{"compound": "Fm-3m HfO2(110) on F-43m BeSe(110)", "method": "r²SCAN+rVV10 with HSE06 band edges", "valence offset (film less substrate) [eV]": -2.55, "conduction offset (film less substrate) [eV]": -0.451}
{"compound": "C2/m Ga2O3(100) on F-43m CuI(100)", "method": "r²SCAN+rVV10 with HSE06 band edges", "valence offset (film less substrate) [eV]": -3.29, "conduction offset (film less substrate) [eV]": -1.68, "experiment": "the interface of Ga2O3 with CuI: valence band offset = 0.25 eV (in size, XPS Kraut method), conduction band offset = 1.25 eV (in size, XPS Kraut method)"}
{"compound": "rhombohedral RbYS2(10-14)/rhombohedral RbHoSe2(10-14) heterointerface", "method": "r²SCAN+rVV10 with HSE06 band edges", "remark": "4f levels left out", "valence offset (film less substrate) [eV]": -0.813, "conduction offset (film less substrate) [eV]": -0.157}
{"compound": "cubic CdSe(100)/delafossite CuCrO2(1-102) heterointerface", "method": "r²SCAN+rVV10 with HSE06 band edges", "valence offset (film less substrate) [eV]": 0.0662, "conduction offset (film less substrate) [eV]": -1.80}
{"compound": "Fm-3m MgO(100) on Pm-3m BaSnO3(100)", "method": "r²SCAN+rVV10 with HSE06 band edges", "valence offset (film less substrate) [eV]": 0.159, "conduction offset (film less substrate) [eV]": 4.27}
{"compound": "tetragonal ZnF2(101)/orthorhombic BaSiO3(001) heterointerface", "method": "r²SCAN+rVV10 with HSE06 band edges", "valence offset (film less substrate) [eV]": -0.896, "conduction offset (film less substrate) [eV]": -1.20}
{"compound": "F-43m CuCl(110) on Pbca HfO2(010)", "method": "r²SCAN+rVV10 with HSE06 band edges", "valence offset (film less substrate) [eV]": 3.28, "conduction offset (film less substrate) [eV]": -0.364}
{"compound": "tetragonal SrHCl(001)/cubic ZnSe(100) heterointerface", "method": "r²SCAN+rVV10 with HSE06 band edges", "valence offset (film less substrate) [eV]": -1.70, "conduction offset (film less substrate) [eV]": 1.00}